Simulation summary

Within r2SCAN+rVV10, SiH2(NEt2)2 adsorbed on hydroxylated hexagonal La2O3(0001), with 10.0 OH per nm² (intact molecule, surface coverage 0.83 nm^-2) (remark: one of several forms of this termination; the surface is metastable, as it has a lower form; a bond of the surface opens) is found to have a shortest H-La bond length between adsorbate and surface of 2.53 angstrom, a shortest Si-O bond length between adsorbate and surface of 1.71 angstrom, a d<sub>min</sub>(H···N) for O-H···N hydrogen bonds donated by the surface of 1.87 angstrom, a largest adsorption-induced change in Si-N bond length of 0.106 angstrom, a largest adsorption-induced change in Si-H bond length of 0.098 angstrom and a largest adsorption-induced change in C-N bond length of 0.016 angstrom.